First-principles data

r2SCAN run on Ga₈P₃As₅ in Cm, No. 8 finished: cell parameter a = 25.87 Å, b lattice parameter = 3.950 Å, unit-cell parameter c = 6.844 Å
r2SCAN run on LaPd₆Te₂ in Cm, No. 8 finished: cell parameter a = 5.899 Å, b lattice parameter = 5.899 Å, unit-cell parameter c = 10.96 Å
BEEF-vdW run on Fe₂GaSi in P4/mmm, No. 123 finished: D(E) averaged from about 0.4 eV below to about 0.4 eV above EF = 0.856 states/eV per atom, degree of spin polarisation around EF = -2.18 %, largest on-site spin moment = 0.018 μ_B
r²SCAN+D3(BJ)-ATM run on (010)-oriented Ag₂S₃ surface in Fdd2, No. 43, film thickness 12.3 Å finished: surface energy γ = 0.30 J/m2
PET-OMat-S (machine-learned potential) run on VNbO4 in P-421m finished: VRH shear modulus G = 78.04 GPa, E_Hill = 206.4 GPa, elastic stiffness c11 = 254.4 GPa, elastic stiffness c12 = 173.1 GPa, elastic stiffness c13 = 136.2 GPa, elastic stiffness c33 = 349.7 GPa
r2SCAN run on KLi2As in Pmmn finished: V/N = 23.3 A^3/atom
LDA run on MgZnSn in Cmc2₁, No. 36, cobalt substituting for zinc, 1/8 substitution (remark: doubtful: it includes the strain energy of another functional's geometry) finished: ΔE_sub = 0.25 eV
HSE06 run on Sr₂FeTaO₆ in Fm3̄m, No. 225, neutral vacant oxygen site, 30-atom cell, μi = μi(pure element) (remark: not the ground state; doubtful: it includes the strain energy of another functional's geometry) finished: formation energy E_f = 4.93 eV
rVV10 run on HfZr4Se10 in C2/m, neutral Se vacancy (site 3 of 5), 30-atom cell (remark: doubtful) finished: net spin magnetisation per cell = 0.455 μ_B, largest on-site spin moment = 0.049 μ_B
BEEF-vdW run on V₇Pt in I4/mmm, No. 139, niobium substituting for vanadium (next to 4 Pt and 10 V), 1/28 substitution (remark: doubtful: it includes the strain energy of another functional's geometry) finished: ΔE_sub = 0.12 eV
PET-OMat-S (machine-learned potential) run on Y3AuZn2 in P-3m1, Cd substituting for Au, 1 in 6 finished: ΔE_sub = 1.22 eV
PBEsol run on Cu₄In in C2/c, No. 15, tin substituting for indium, 1/6 substitution finished: ΔE_sub = -0.04 eV